Crystal, System, Functional, Remark, Result
2×1-reconstructed (100) face of silicon with each row consisting of identically oriented NH2–Si–Si–H dimers, "band of the Si-N stretch of NH2 bonded to Si (mixed with the motion of the slab's own bonds; 2 modes per cell) at the reacting site before the step N-H* + HfCl4 → N-HfCl3* + HCl, simulation cell of 1.2 nm²", rev-vdW-DF2, -, intensity-weighted band centre (harmonic) 782 cm^-1
α-cristobalite SiO2(101) slab bearing 4.9 single silanols (≡Si-OH) per square nanometer of surface, "band of the scissor of CH2 bonded to two C (one mode per cell) at the reacting site after the step O-H* + Ru(EtCp)(dmpd) → O-Ru(EtCp)* + Hdmpd (dmpd = 2,4-dimethylpentadienyl), simulation cell of 1.6 nm²", rev-vdW-DF2, such values missed their lab check in r2SCAN+rVV10; the product may have lower forms, harmonic frequency ω 1415 cm^-1